Calculated properties

Within HSE, YInSc2Al2N6 in Cm is found to have an Y–neighbour distance averaged over the 6 closest atoms of 2.337 Å and an In–neighbour distance averaged over the 6 closest atoms of 2.297 Å.

Within r²SCAN, La3YIn4S12 in Pm is found to have an Y–neighbour distance averaged over the 6 closest atoms of 2.832 Å and a La–neighbour distance averaged over the 6 closest atoms of 2.952 Å.